Computed values

At the RPBE//r2SCAN+rVV10 level, the reaction OH(surface) + 1/2 F2(g) → F(surface) + 1/2 O2(g) + 1/2 H2(g) on hydroxylated monoclinic HfO2(001), with 7.6 bridging OH per nm², after replacing 1.9 OH per nm² by F (1.05 nm² cell) (remark: not checked against measurements) shows a mean reaction energy (from zero up to this coverage) of -0.90 eV.
At the RPBE//r2SCAN+rVV10 level, the reaction Cl(g) → Cl(surface) on initially bare Cu(110), after adsorbing 11.2 Cl per nm² (0.72 nm² cell) (remark: r2SCAN+rVV10 missed its lab check; a rebuilt layer, which a real surface needn't reach) shows a mean reaction energy (from zero up to this coverage) of -2.47 eV.
According to RPBE//r2SCAN+rVV10, the reaction Cl(g) → Cl(surface) on Si(111), with one Cl on each top Si atom, after adsorbing 1.7 Cl per nm² (1.15 nm² cell) (remark: r2SCAN+rVV10 missed its lab check on metals; a rebuilt layer, which a real surface needn't reach) has a mean reaction energy (from zero up to this coverage) of -1.17 eV.
At the r2SCAN+rVV10 level, the reaction 1/2 F2(g) → F(surface) on F-covered Al(100) at a coverage of 3.1 F atoms/nm², starting from the clean surface (1.27 nm² cell) (remark: this method missed its lab check; a rebuilt layer, which a real surface needn't reach) shows a mean reaction energy (from zero up to this coverage) of -4.64 eV and a mean reaction energy (from 0.8 per nm² up to this coverage) of -4.73 eV.
According to RPBE//r2SCAN+rVV10, the reaction NH2(surface) + 1/2 Cl2(g) → Cl(surface) + 1/2 N2(g) + H2(g) on AlN(0001), with NH2 on three in four of the top Al atoms and NH3 on the rest, after replacing 3.0 NH2 per nm² by Cl (1.00 nm² cell) (remark: not checked against measurements; the polar slab has an unscreened field) has a mean reaction energy (from zero up to this coverage) of -1.04 eV.
At the r2SCAN+rVV10 level, the reaction NH2(surface) + 1/2 Br2(g) → Br(surface) + 1/2 N2(g) + H2(g) on restructured a-Si3N4 with NH2 and NH groups after substituting Br for 3.4 NH2 groups per nm² (1.16 nm² cell) (remark: not checked against measurements; a rebuilt layer, which a real surface needn't reach; its edge-sharing tetrahedra may be unusually reactive; one patch of a glass that a learned potential made) shows a mean reaction energy (from zero up to this coverage) of 0.16 eV.